{"compound": "CsMg4Sb2P", "space_group": "P4/mmm", "method": "r2SCAN+rVV10", "average volume per atom [Å³ per atom]": 29.0}
{"compound": "YAl2Ge2", "space_group": "P-3m1", "system": "(10-11) surface", "method": "r2SCAN", "workfunction [eV]": 3.46}
{"compound": "La4IrO7", "space_group": "C2/m", "method": "Meep, on r2SCAN", "contrast of the reticle's dense line/space pattern [%]": 99.8, "mask's best-focus shift between two pitches [nm]": 14.9}
{"compound": "Ho6ErS8", "space_group": "Fm-3m", "method": "PBEsol", "remark": "4f moments left out", "magnetic moment [Bohr magnetons per atom]": 0.00}
{"compound": "ZrBi", "space_group": "Cmcm", "method": "r2SCAN", "magnetic moment [Bohr magnetons per atom]": 0.00}
{"compound": "chalcopyrite zinc silicon phosphide(101) surface", "space_group": "I-42d", "method": "r2SCAN+rVV10", "E_surf [J/m^2]": 1.21}
{"compound": "crednerite CuMnO2", "method": "Slack's formula on r2SCAN+U's elastic constants", "lattice thermal conductivity at room temperature from the Slack model [W m-1 K-1]": 4.9}
{"compound": "BaCuV2O7", "space_group": "Pnma", "method": "r2SCAN+U", "E_f [eV per atom]": -2.38}
{"compound": "strontium feldspar (SrAl2Si2O8)", "method": "r2SCAN+rVV10", "shear elastic modulus [GPa]": 31, "elastic modulus [GPa]": 83}
{"compound": "LiSr2ReN4(101) surface", "space_group": "P2_1/m", "method": "r2SCAN+rVV10", "E_surf [J/m^2]": 0.86}
{"compound": "Cu2InAlS4", "space_group": "I-4", "system": "temperature: 600, bands: hse06, doping: 19", "method": "Boltzmann transport with scattering in proportion to the density of states (r2SCAN's bands fitted to HSE06's, with spin-orbit coupling)", "Seebeck coefficient α at 600 K for 10¹⁹ cm⁻³ electron doping with relaxation time τ ∝ 1/DOS [μV K⁻¹]": -152, "thermoelectric power for 10¹⁹ holes/cm³ at 600 K in the DOS scattering model [μV K⁻¹]": 479}
{"compound": "Pr12Ni6Zn", "space_group": "Im-3", "method": "r2SCAN, from the optical spectrum", "Drude plasma frequency [eV]": 2.17}